{"formula": "BeThO3", "sg": "Pm-3m", "xc": "DFT-HSE06", "calculated band gap E_g [eV]": 3.99}